Compound; System; Theory; Remark; Result
α-cristobalite SiO2(101) with a single-silanol density of 4.9 nm⁻²; loss peak (mostly the O-H stretch of hydrogen-bonded OH bonded to Si) in the infrared difference spectrum (after less before, reacting groups only, field normal to the surface, 20 cm-1 line width) of the step O-HfCl3* + glycol → O-HfCl2(OCH2CH2OH)* + HCl (earlier: HfCl4 binds at O-H and loses Cl as HCl), A_cell = 1.6 nm²; r2SCAN+rVV10; "such values missed their lab check in r2SCAN+rVV10; the product may have lower forms"; ω_harm 3634 cm^-1
clean m-HfO2(-111); recoil ejection of Hf from the surface, kick 25° from the outward normal at a random open azimuth to the Hf atom, which has 6 Hf-O bonds to the surface and lies 0.91 Å below the highest atom, 1.31 nm² cell at 0 K, one trajectory after a recoil of 28.91 eV, the departing fragment being the kicked atoms with any ligands that hung on them, less any that have broken away; r2SCAN molecular dynamics; may be off, as the trajectory didn't conserve energy well; "fragment magnetic moment from atomic-sphere integration, t = 94.41 fs 0.00 Bohr magnetons; fragment magnetic moment from atomic-sphere integration, t = 120 fs 0.00 Bohr magnetons; fragment magnetic moment from atomic-sphere integration, t = 152.74 fs 0.00 Bohr magnetons; fragment magnetic moment from atomic-sphere integration, t = 186.73 fs 0.00 Bohr magnetons; fragment magnetic moment from atomic-sphere integration, t = 218.57 fs 0.00 Bohr magnetons; fragment magnetic moment from atomic-sphere integration, t = 260.73 fs 0.00 Bohr magnetons"